(0001) face of beta-Si3N4 carrying 6.0 silicon-hydrogen bonds and 6.0 NH groups per square nanometre, bis(cyclopentadienyl)ruthenium adsorbed, 1.50 nm² cell / rev-vdW-DF2//r2SCAN+rVV10 (remark: not checked against measurements) / molecular adsorption energy (negative if bound): -0.55 eV
clean (110) surface of tungsten, NH3 adsorbed on a full inhibitor layer of butanethiol (bound by BuSH → C4H9S* + ½ H2; 6.1 per nm²), 1.48 nm² cell / optB88-vdW//r2SCAN+rVV10 (remark: r2SCAN+rVV10 missed its lab check on layers' densities and losses; includes a rearrangement of the surface) / molecular adsorption energy (negative if bound): -0.14 eV
amorphous Al2O3 with 7.2×10¹⁴ OH/cm², MoO2Cl2 adsorbed on a full inhibitor layer of acetic acid (bound by AcOH + OH* → C2H3O2* + H2O; 5.4 per nm²), 1.11 nm² cell / rev-vdW-DF2//r2SCAN+rVV10 (remark: not checked against measurements; one patch of a glass that a learned potential made; the reference layer relaxed to a lower form; the slab has a lower form) / molecular adsorption energy (negative if bound): -0.73 eV
amorphous SiO2 with 4.1×10¹⁴ OH/cm², dicarbonyl(methylcyclopentadienyl)(nitrosyl)molybdenum adsorbed on a full inhibitor layer of (dimethylamino)trimethylsilane (bound by SiMe3(NMe2) + H* → SiC3H9* + C2H7N; 2.8 per nm²), less one molecule per cell,, 1.45 nm² cell / r2SCAN+rVV10 (remark: not checked against measurements; one patch of a glass that a learned potential made; the slab has a lower form) / molecular adsorption energy (negative if bound): -0.72 eV